Calculated properties

- Zr2TiV6Mn3 (space group Immm): BLYP density of states within about 0.4 eV of the Fermi energy 1.075 states/eV per atom
- Fe3InSn2 (space group P6/mmm): WC (remark: not the ground state) density of states within about 0.2 eV of the Fermi energy 0.587 states/eV per atom, spin polarization near the Fermi level -31.28 %, highest spin magnetic moment among all atomic sites 1.780 μ_B, m_L (most magnetic element) 0.087 μ_B
- rhombohedral GdNaO₂ (space group R-3m, No. 166): SCAN0 calculated bandgap energy 6.37 eV
- hexagonal Si₂U: r2SCAN (remark: doubtful: the cell isn't fully relaxed) lowest optical-branch frequency at the BZ center (negative for an imaginary mode) 194.1 cm-1